DFT results

At the HSE06 hybrid DFT level, monoclinic F6 Ge1 In2 in C2/m shows a theoretical electronic band gap of 3.1 eV.
At the PET-MAD-S 1.6 (machine-learned potential) level, monoclinic SrW2O6 (strontium tungsten oxide) in C2/m (remark: without LO-TO splitting) shows a highest optical phonon frequency at Γ of 768 cm⁻¹.